Computed values

DFT-HSE06 gives an O self-interstitial in cubic Sc2O3 (space group Ia-3) a double donor level (2+/1+) above E_v of 0.46 eV, a double donor level (2+/1+) below E_c of 5.26 eV, a donor level (1+/0) above E_v of 0.90 eV, a donor level (1+/0) below E_c of 4.81 eV, a transition level (0/2-) above E_v of 2.22 eV and a transition level (0/2-) below E_c of 3.49 eV.